crystal, space group, case, method, remark, result
diamond cubic Si, Fd-3m, "Ga on Si's site next to a vacancy of Si, charge -1, spin 1, about C3v symmetry", r²SCAN on HSE06 geometries, -, net spin on all the Ga atoms -0.01 electrons; net spin on all the Si atoms 2.01 electrons
β-Si3N4, -, "P_Si-H_i complex, most favourable atomic arrangement for each defect charge", DFT-r2SCAN, not checked against measurements, "relaxation volume (charge -2, Fermi level at the valence band top) 7.0 Å³; relaxation volume (charge -2, Fermi level at the conduction band bottom) 2.4 Å³; slope of the formation energy with tensile biaxial strain in the (001) plane (charge -2, Fermi level at the valence band top) -138 meV/%; slope of the formation energy with tensile strain under uniaxial stress along [100] (charge -2, Fermi level at the valence band top, minimum over orientations) -78 meV/%; slope of the formation energy with tensile strain under uniaxial stress along [100] (charge -2, Fermi level at the valence band top, maximum over orientations) 20 meV/%"
cubic GaAs, -, Cu_Ga, DFT-r2SCAN, -, Bader charge of the Cu atom (defect charge -1) 0.24 e; Bader charge of the Cu atom (defect charge -2) 0.20 e
O2 interstitial in amorphous InGaZnO4 with a low mass density of 5.53 g cm⁻³, -, "site next to a void, relaxing at q = 0 to triplet O2 with no O–metal bonds, Fermi level at the CBM, referenced to gas-phase O2", HSE06 (relaxed in HSE06), "a learned potential made the glass; not checked against measurements, and a related check on crystals missed; without dispersion; one site in one model; includes a lasting rearrangement of the glass", formation energy (charge -1) -0.02 eV; formation energy (charge -2) -0.07 eV
Ru1 Si1, Pm-3m, W_Si, r²SCAN + defect scattering theory, not checked against measurements; spin-orbit coupling would change it, residual resistivity in the dilute limit 17.1 μΩ cm per at.%
amorphous HfO2 with 6.7 OH per nm², -, "reaction Mo(C6H6)2 → Mo(C6H6)* + C6H6, 1.19 nm² cell", HSE06-D3(BJ)//r²SCAN+rVV10, not checked against measurements; a structure isn't fully relaxed; one patch of a glass that a learned potential made, reaction energy (from the separated reactants to the adsorbed products) 0.02 eV
amorphous In-Ga oxide (In:Ga = 1:5), -, "O atom (bonded to 1 In and 2 Ga; 2.66 Å from the defect) at interstitial H (charge -1; as H on metal; nearest metals Ga at 1.5 Å, Ga at 2.5 Å, In at 2.5 Å, Ga at 3.0 Å and Ga at 3.2 Å)", LAK on r²SCAN geometries, such values missed their lab check; a learned potential made the glass; usually not the lowest form at this charge; includes a lasting rearrangement of the glass, quadrupole coupling C_Q of ¹⁷O 4.86 MHz
protonolysis reaction TaCl5(g) + N2H4(g) → Ta(NH2NH)Cl4(g) + HCl(g), -, -, transition-state theory with Eckart tunneling on ωB97M-V//ωB97X-D3(BJ), "this method missed its lab check on rates; overstated, as the saddle lies below the reactants", "log10 of the reaction probability per collision (100 °C, high-pressure limit) -5.5; log10 of the reaction probability per collision (200 °C, high-pressure limit) -5.6; log10 of the reaction probability per collision (300 °C, high-pressure limit) -5.7; log10 of the reaction probability per collision (400 °C, high-pressure limit) -5.7"
H-covered Si(001)-2×1, -, "reaction SiH3CH3(g) + H* → SiH2CH3* + H2(g) (exchange with a surface group; the two bonds swap partners) at a surface Ge atom next to Ge, 2.36 nm² cell", transition-state theory on HSE06-D3(BJ)//r²SCAN+rVV10 with a CCSD(T) cluster correction, not checked against measurements, "log10 of the rate constant of crossing the barrier in s⁻¹ (from the adsorbed state, 800 °C) 1.9"
gaseous SiEtCl, -, name: chloro(ethyl)silicon, ωB97M-V//ωB97X-D3(BJ), -, adiabatic electron affinity 0.78 eV
bond-breaking step that turns adsorbed CH3CH into adsorbed CH3C plus hydrogen adatom on N/Ti-terminated TiN(100), -, -, RPBE//rev-vdW-DF2, not checked against measurements, reaction energy (each species adsorbed separately) 0.75 eV
gas-phase dissociative ionization e⁻ + GaMe3(SMe2) → GaMe3 + Me2S⁺ + 2 e⁻, -, -, ωB97M-V//ωB97X-D3(BJ), not checked against measurements, thermochemical threshold energy at 0 K 9.10 eV
gas-phase ion-pair formation e⁻ + ZrCl(OMe)2 → Zr(OMe)2⁺ + Cl⁻ + e⁻, -, -, PBE0-D3(BJ)//ωB97X-D3(BJ), not checked against measurements, thermochemical threshold energy at 0 K 7.63 eV
conversion of the ring species cyclo[CH(CH2CH3)CH2CH2CH2CH2]* to cyclo[C(CH2CH3)CH2CH2CH2CH2]* with release of H* onto Co(0001), -, -, harmonic transition-state theory on RPBE//rev-vdW-DF2, -, "log10 of the backward rate constant in s⁻¹ (300 °C, per site at unit coverages) 8.2; log10 of the reaction probability per collision from the gas (300 °C) -21.7"
gaseous Zr(NMe2)2⁻, -, "doublet, anion of: bis(dimethylamido)zirconium", ωB97X-D3(BJ), -, Hirshfeld charge on the Zr atom -0.21 e; Hirshfeld charge on each dimethylamido ligand -0.40 e; Hirshfeld spin population on the Zr atom 0.98; Hirshfeld spin population on each dimethylamido ligand 0.01
In-Ga-O in the amorphous phase (In:Ga at. ratio 3:1), -, "Ga atom (bonded to 4 O; 2.84 Å from the defect) at interstitial H (charge -1; as H on metal; nearest metals In at 1.8 Å, In at 2.0 Å, Ga at 2.8 Å, In at 3.0 Å and Ga at 3.7 Å)", LAK on r²SCAN geometries, such values missed their lab check; a learned potential made the glass; usually not the lowest form at this charge, quadrupole coupling C_Q of ⁷¹Ga 17.6 MHz
amorphous SiO2, -, "one CH4 molecule, at one cell's lowest site, centred 3.24 Å from the nearest atom of the undisturbed glass, closest contact H to O 2.65 Å, at rest", r²SCAN+rVV10, a learned potential made the glass, harmonic wavenumber of the guest with the glass held still (7th highest mode) 1320 cm-1; harmonic wavenumber of the guest with the glass held still (8th highest mode) 1310 cm-1; harmonic wavenumber of the guest with the glass held still (9th highest mode) 1310 cm-1; harmonic wavenumber of the guest with the glass held still (10th highest mode) 200 cm-1; harmonic wavenumber of the guest with the glass held still (11th highest mode) 150 cm-1; harmonic wavenumber of the guest with the glass held still (12th highest mode) 130 cm-1
gas-phase DI process GeH2(PH3) + e⁻ → PH3 + [GeH2]⁺ (loosely bound adduct of its fragments) + 2 e⁻, -, -, CCSD(T)//ωB97X-D3(BJ), not checked against measurements, thermochemical threshold energy at 0 K 9.68 eV
Pd adatom on free-standing graphene with a tetravacancy (one C and its three nearest neighbours removed), -, in its adsorbed configuration, r²SCAN+rVV10, the spin state depends on the k-mesh, Hirshfeld moment of Pd 0.00 μB; net spin moment 0 μB
one Zn atom on free-standing graphene with a 555-777 divacancy, -, -, r²SCAN+rVV10, this method missed its lab check, "binding energy (at its deepest site, against the free atom, positive if bound) 0.15 eV; energy relative to the free atom (at the transition state for passing through) 4.51 eV; energy relative to bulk Zn (at its deepest site) 1.53 eV; energy relative to bulk Zn (at the transition state for passing through) 6.20 eV; energy relative to an adatom on the pristine sheet (at its deepest site) -0.01 eV; energy relative to an adatom on the pristine sheet (at the transition state for passing through) 4.66 eV"
rutile TiO2 with 2 Dy for Ti and 1 O vacancy in 12 formula units, -, "lowest arrangement found, stress-free, space group P1, the ideal rutile cell's axes a ≤ b", DFT (LDA), "not checked against measurements; the rutile cell is partly reconstructed; the rutile cell can't hold a distortion that may lower it; the cell is polar, so this may be a frozen ferroelectric's response; undoped rutile TiO2 comes out much too soft; includes local shifts around the defects", ionic polarization from formal charges 14.6 μC/cm²
α-Al2O3, R-3c, "Ir_Al, total magnetic moment 3 μB for q = +3 and 2 μB for q = +2", HISS + one-dimensional multiphonon theory with HSE06 coupling, "the repulsion is overstated; such values missed their lab check badly, and real capture can be far faster", direct multiphonon capture cross-section at 300 K (hole capture at charge +2) 6.8e-23 cm²
Mo, Im-3m, "Mo vacancy at the ⟨100⟩ edge dislocation, b = ⟨100⟩, line direction ⟨011⟩, slip plane (011), defect spacing of 8.9 Å along the line", r²SCAN on PBEsol geometries, this method missed its lab check in other metals, binding energy to the dislocation (positive if they attract) 2.52 eV
4H-SiC, P63mc, "interstitial Pt, net spin 1 μB at charge +1 and 0 μB at charge 0", DFT-HSE06, such values missed their lab check, "relaxation energy (charge +1, from the geometry of charge 0) 0.43 eV; Huang Rhys factor (charge +1, from the geometry of charge 0) 14; effective phonon energy (charge +1, along the +1/0 configuration coordinate) 26 meV; relaxation energy (charge 0, from the geometry of charge +1) 0.66 eV; Huang Rhys factor (charge 0, from the geometry of charge +1) 14; effective phonon energy (charge 0, along the +1/0 configuration coordinate) 42 meV"